Compound, Case, Method, Remark, Average interatomic distance in the bonds that stretch [Å]
bare (110)-oriented Mo, "band of the Ga-C stretch of CH3 bonded to Ga and Mo (one mode per cell) at the reacting site after the step GaMe3 → GaMe2* + Me*, 1.1 nm² cell", GGA-PBEsol, the product may have lower forms, 2.062